{"formula": "gaseous SnMe3Et", "case": "name: ethyltrimethyltin", "xc": "binary-encounter-Bethe (BEB) theory on G0W0 levels//ωB97X-D3(BJ)", "remark": "this method missed its lab check", "peak total electron-impact ionization cross section [Å²]": 20.5}
{"formula": "gaseous Si(vinyl)Cl3", "case": "name: trichloro(vinyl)silane", "xc": "binary-encounter-Bethe (BEB) theory on Hartree-Fock orbitals with an ωB97M-V threshold", "remark": "this method missed its lab check", "peak total electron-impact ionization cross section [Å²]": 15.8}
{"formula": "gaseous MgCp(SiMe3)", "case": "name: (cyclopentadienyl)(trimethylsilyl)magnesium", "xc": "binary-encounter-Bethe (BEB) theory on G0W0 levels//ωB97X-D3(BJ)", "remark": "this method missed its lab check", "peak total electron-impact ionization cross section [Å²]": 29.0}
{"formula": "gaseous C2F5Br", "case": "name: bromopentafluoroethane", "xc": "binary-encounter-Bethe (BEB) theory on Hartree-Fock orbitals with an ωB97M-V threshold", "remark": "this method missed its lab check", "peak total electron-impact ionization cross section [Å²]": 10.5}
{"formula": "gaseous SiMe3(CH2tBu)", "case": "name: trimethyl(neopentyl)silane", "xc": "binary-encounter-Bethe (BEB) theory on G0W0 levels//ωB97X-D3(BJ)", "remark": "this method missed its lab check", "peak total electron-impact ionization cross section [Å²]": 28.1}
{"formula": "gaseous ZrCp2", "case": "name: bis(cyclopentadienyl)zirconium", "xc": "binary-encounter-Bethe (BEB) theory on G0W0 levels//ωB97X-D3(BJ)", "remark": "not checked against measurements", "peak total electron-impact ionization cross section [Å²]": 32.0, "electron energy at the peak of the ionization cross section [eV]": 66}
{"formula": "gaseous MoCl4(PMe3)", "case": "name: tetrachloro(trimethylphosphine)molybdenum", "xc": "binary-encounter-Bethe (BEB) theory on G0W0 levels//ωB97X-D3(BJ)", "remark": "not checked against measurements", "peak total electron-impact ionization cross section [Å²]": 32.6, "electron energy at the peak of the ionization cross section [eV]": 68}
{"formula": "gaseous Zn(OiPr)", "case": "name: isopropoxozinc", "xc": "binary-encounter-Bethe (BEB) theory on Hartree-Fock orbitals with an ωB97M-V threshold", "remark": "this method missed its lab check", "peak total electron-impact ionization cross section [Å²]": 12.3}
{"formula": "gaseous SnF2(OH)2", "case": "name: difluorodihydroxotin", "xc": "binary-encounter-Bethe (BEB) theory on Hartree-Fock orbitals with an ωB97M-V threshold", "remark": "this method missed its lab check", "peak total electron-impact ionization cross section [Å²]": 8.08}
{"formula": "gaseous InMe2(NHMe)", "case": "name: dimethyl(methylamido)indium", "xc": "binary-encounter-Bethe (BEB) theory on Hartree-Fock orbitals with an ωB97M-V threshold", "remark": "this method missed its lab check", "peak total electron-impact ionization cross section [Å²]": 15.7}
{"formula": "gaseous GeClBr", "case": "name: bromochlorogermylene", "xc": "binary-encounter-Bethe (BEB) theory on G0W0 levels//ωB97X-D3(BJ)", "remark": "this method missed its lab check", "peak total electron-impact ionization cross section [Å²]": 11.5}
{"formula": "gaseous ZnMe(NC4H8)", "case": "name: methyl(pyrrolidino)zinc", "xc": "binary-encounter-Bethe (BEB) theory on G0W0 levels//ωB97X-D3(BJ)", "remark": "this method missed its lab check", "peak total electron-impact ionization cross section [Å²]": 19.7}
{"formula": "gaseous CClI", "case": "name: chloroiodomethylene", "xc": "binary-encounter-Bethe (BEB) theory on Hartree-Fock orbitals with an ωB97M-V threshold", "remark": "this method missed its lab check", "peak total electron-impact ionization cross section [Å²]": 9.94}
{"formula": "gaseous TiF(OH)", "case": "name: fluoro(hydroxo)titanium", "xc": "binary-encounter-Bethe (BEB) theory on G0W0 levels//ωB97X-D3(BJ)", "remark": "not checked against measurements", "peak total electron-impact ionization cross section [Å²]": 7.44, "electron energy at the peak of the ionization cross section [eV]": 92}
{"formula": "gaseous WO(OMe)2", "case": "name: dimethoxooxotungsten", "xc": "binary-encounter-Bethe (BEB) theory on G0W0 levels//ωB97X-D3(BJ)", "remark": "not checked against measurements", "peak total electron-impact ionization cross section [Å²]": 16.6, "electron energy at the peak of the ionization cross section [eV]": 80}
{"formula": "gaseous TaCl2Br2", "case": "name: dibromodichlorotantalum", "xc": "binary-encounter-Bethe (BEB) theory on G0W0 levels//ωB97X-D3(BJ)", "remark": "not checked against measurements", "peak total electron-impact ionization cross section [Å²]": 19.9, "electron energy at the peak of the ionization cross section [eV]": 64}
{"formula": "gaseous Y(OMe)2", "case": "name: dimethoxoyttrium", "xc": "binary-encounter-Bethe (BEB) theory on G0W0 levels//ωB97X-D3(BJ)", "remark": "not checked against measurements", "peak total electron-impact ionization cross section [Å²]": 15.6, "electron energy at the peak of the ionization cross section [eV]": 72}
{"formula": "gaseous NbF5(AsH3)", "case": "name: (arsine)pentafluoroniobium", "xc": "binary-encounter-Bethe (BEB) theory on G0W0 levels//ωB97X-D3(BJ)", "remark": "not checked against measurements", "peak total electron-impact ionization cross section [Å²]": 14.2, "electron energy at the peak of the ionization cross section [eV]": 99}
{"formula": "gaseous Nb(NMe2)5", "case": "name: pentakis(dimethylamido)niobium", "xc": "binary-encounter-Bethe (BEB) theory on G0W0 levels//ωB97X-D3(BJ)", "remark": "not checked against measurements", "peak total electron-impact ionization cross section [Å²]": 51.7, "electron energy at the peak of the ionization cross section [eV]": 72}
{"formula": "gaseous SiH(OEt)2", "case": "name: diethoxohydridosilicon", "xc": "binary-encounter-Bethe (BEB) theory on Hartree-Fock orbitals with an ωB97M-V threshold", "remark": "this method missed its lab check", "peak total electron-impact ionization cross section [Å²]": 16.6}
{"formula": "gaseous SbH3", "case": "name: antimony trihydride", "xc": "binary-encounter-Bethe (BEB) theory on Hartree-Fock orbitals with an ωB97M-V threshold", "remark": "this method missed its lab check", "peak total electron-impact ionization cross section [Å²]": 6.08}
{"formula": "gaseous ScHEt2", "case": "name: diethylhydridoscandium", "xc": "binary-encounter-Bethe (BEB) theory on G0W0 levels//ωB97X-D3(BJ)", "remark": "not checked against measurements", "peak total electron-impact ionization cross section [Å²]": 17.4, "electron energy at the peak of the ionization cross section [eV]": 68}
{"formula": "gaseous Sn(CF3)", "case": "name: (trifluoromethyl)tin", "xc": "binary-encounter-Bethe (BEB) theory on G0W0 levels//ωB97X-D3(BJ)", "remark": "this method missed its lab check", "peak total electron-impact ionization cross section [Å²]": 9.16}
{"formula": "gaseous IrCp(PH3)", "case": "name: (cyclopentadienyl)(phosphine)iridium", "xc": "binary-encounter-Bethe (BEB) theory on G0W0 levels//ωB97X-D3(BJ)", "remark": "not checked against measurements", "peak total electron-impact ionization cross section [Å²]": 26.5, "electron energy at the peak of the ionization cross section [eV]": 66}